Computed values

barium strontium oxide Ba2SrO3 in Cmcm, orthorhombic, at a pressure of 3 GPa by DFT (r2SCAN) (remark: without LO-TO splitting) → maximum zone-center phonon frequency (no LO-TO splitting) 467 1/cm
Hf-Au-Cu-In compound HfAuCuIn in F-43m, cubic by DFT-PBEsol (remark: without LO-TO splitting) → maximum zone-center phonon frequency (no LO-TO splitting) 143 1/cm
PbSbO2I in P21/m by AM05 → volume 24 Å3/atom
potassium silver fluoride KAgF2 in P6_3/mmc, hexagonal, (11-20)-plane biaxial strain: +3% by DFT-PBEsol (remark: without LO-TO splitting) → maximum zone-center phonon frequency (no LO-TO splitting) 330 1/cm
A15 V3Pt, +1.5% [110] uniaxial strain, lateral dimensions fixed by DFT-PBEsol (remark: without LO-TO splitting) → maximum zone-center phonon frequency (no LO-TO splitting) 285 1/cm
Al3In2P4Sb in P1 by DFT-PBEsol → formation energy -0.3 eV atom⁻¹
InAl3P2Sb2 in Cmm2, orthorhombic by PET-MAD-S 1.6 (machine-learned potential) → Hill shear modulus 31.13 GPa, polycrystalline Young's modulus (Hill) 79.75 GPa, Poisson's ratio (Hill) 0.281, hardness (Vickers, empirical estimate) 4.701 GPa, longitudinal sound velocity v_l (polycrystalline) 5.046 km s⁻¹, speed of sound (shear waves, polycrystal) 2.786 km s⁻¹
MgGa2TiO6 in R3, on the lattice of MgAl2TiO6 by DFT-PBEsol (remark: without LO-TO splitting) → maximum zone-center phonon frequency (no LO-TO splitting) 745 1/cm
cadmium tungsten nitride Cd3WN4 in I-42m, tetragonal by PET-OMAD-S (machine-learned potential) (remark: without LO-TO splitting) → maximum zone-center phonon frequency (no LO-TO splitting) 872 1/cm
lead cadmium telluride Pb3CdTe4 in Pmmm, orthorhombic by MN12-SX → calculated electronic band gap 0.4 eV
Ti3Mo3Ge2Si in P-62m, -1% uniaxial strain along [0001] by DFT (r2SCAN) → cell parameter a 7.011 Å, cell length c 3.241 Å, D_calc 7.280 g/cc, mean nearest-neighbour distance 2.561 Å, shortest Ge–X distance (X in the first shell) 2.628 Å, longest Ge bond length in the first coordination shell 2.723 Å
Al2PAs in P21/m by GAM (remark: without LO-TO splitting) → maximum zone-center phonon frequency (no LO-TO splitting) 420 1/cm